Simulation summary

bulk 2H-WSe2, migration of the boron interstitial, 1+ charge state
functional: HSE06
(0 0 1) in-plane migration barrier: 0.96 eV

Mo5SiB2(101) surface in #140, terminated by a half-occupied layer of Si over Mo
functional: r2SCAN
half the trace of the surface stress tensor (tensile positive): 2.6 N/m

cubic spinel Al2ZnS4, zinc-site iron
functional: r²SCAN with HSE06 band edges
(1+/0) CTL above the VBM: 1.32 eV
(1+/0) CTL below the CBM: 2.11 eV
(0/1−) CTL above the VBM: 2.77 eV
(0/1−) CTL below the CBM: 0.66 eV

SnMgNa2(10-11) surface in #194, terminated by Na over NaMg
functional: r2SCAN
surface energy σ: 0.60 J/m²

BaAsSe3 in #14, hydrogen in an interstitial position, at the allowed chemical potentials that minimize its formation energy
functional: r²SCAN+rVV10 with HSE06 band edges
formation energy with the Fermi level at midgap: 1.37 eV

DyNbO4 in I41/a, Zr on Dy's site, in the growth that favours it most
functional: r²SCAN with HSE06 band edges
remark: further charges may be stable
formation energy with the Fermi level at midgap: -1.09 eV

InScAg2O4 in #164, indium-site tin
functional: r²SCAN with HSE06 band edges
(1+/0) CTL above the VBM: 2.13 eV
(1+/0) CTL below the CBM: 0.05 eV

skutterudite Co2Ge3S3 in R-3, Ge vacancy, site 18f at 0.01 0.84 0.34, in the growth that favours it most
functional: r²SCAN with HSE06 band edges
remark: further charges may be stable
formation energy (charge -1, Fermi level at VBM): 2.25 eV
formation energy (charge -2, Fermi level at VBM): 2.36 eV
formation energy (charge -3, Fermi level at VBM): 3.46 eV
formation energy (charge -4, Fermi level at VBM): 4.85 eV

Sc2O3, C migration by the interstitial mechanism, bixbyite, charge +4
functional: RPA+ on HSE06's orbitals
remark: this method missed its lab check
E_m (3D): 1.94 eV

ordered Mg0.25Zn0.75S in #215, sulfur-on-zinc antisite
functional: r²SCAN with HSE06 band edges
(1−/2−) CTL above the VBM: 2.44 eV
(1−/2−) CTL below the CBM: 1.13 eV

rhombohedral TaLiO3, Vac_O-mediated N_O diffusion, 1+ charge state
functional: HSE06
remark: this method missed its lab check
activation energy for migration in the (0 0 1) plane: 1.84 eV

Cu3SbSe3 in Pnma, Cu vacancy, site 4c at 0.21 0.25 0.05
functional: r²SCAN with HSE06 band edges
(0/1−) CTL above the VBM: 0.03 eV
(0/1−) CTL below the CBM: 1.29 eV

IrRhSr2O6(010) surface in #12, terminated by IrRhSr2O6 over IrRhSr2O6
functional: r2SCAN
vacuum work function: 3.65 eV

rock-salt NdP(110) surface, terminated by NdP over NdP
functional: r2SCAN
vacuum work function: 3.61 eV

TaYSr2O6 in #14, tantalum-on-yttrium antisite
functional: r²SCAN with HSE06 band edges
remark: further charges may be stable
PL FWHM (300 K, hole capture, initial charge +1): 0.68 eV

wurtzite CdS in P63mc, O on S's site, in the growth that favours it most
functional: r²SCAN+rVV10 with HSE06 band edges
formation energy with the Fermi level at midgap: 0.49 eV

Ta3NaO8 in #72, sodium-on-tantalum antisite, Wyckoff site 8j, x = 0.24, y = 0.26, z = 0, optimal growth conditions for forming the defect
functional: r²SCAN with HSE06 band edges
formation energy (charge -4, Fermi level at VBM): 13.66 eV

SnBeAsP(110) surface in #24, terminated by As over BeSn, from the bulk band edges
functional: r2SCAN
E_vac − E_VBM: 5.15 eV

rock-salt CaS, self-trapped hole polaron
functional: r2SCAN
remark: no self-trapped carrier was found
self-trapping energy: 0.00 eV

cubic Ag2O, silver-site europium, atomic chemical potentials pinned by the products of host decomposition
functional: r²SCAN with HSE06 band edges
remark: further charges may be stable
formation energy with the Fermi level at midgap: 1.85 eV

hexagonal Ga2S3 in #169, hydrogen in an interstitial position, at the allowed chemical potentials that minimize its formation energy
functional: r²SCAN with HSE06 band edges
formation energy (charge +1, Fermi level at VBM): -0.35 eV
formation energy (charge -1, Fermi level at VBM): 3.71 eV

Pt5Co in #65
functional: r2SCAN
density of states at the Fermi level with spin-orbit coupling: 1.14 per eV per atom
atomization energy per atom with SOC: 5.14 eV/atom

VAlO3(001) surface in #2, terminated by V over 3 O
functional: r²SCAN+U
surface energy σ: 1.74 J/m²

KCr4O8 in I4/m
functional: r²SCAN+U
formation energy per atom: -2.19 eV/atom